Q: What does HSE06-D3(BJ)//r2SCAN+rVV10 give for bis(ethylcyclopentadienyl)ruthenium adsorbed on a full inhibitor layer of acetic acid (bound by AcOH + OH* → C2H3O2* + H2O; 3.4 per nm²) on amorphous SiO2 with 4.1 OH per nm² (1.45 nm² cell) (remark: not checked against measurements; one patch of a glass that a learned potential made; the slab has a lower form)?
A: The molecular adsorption energy (negative if bound) is -0.85 eV.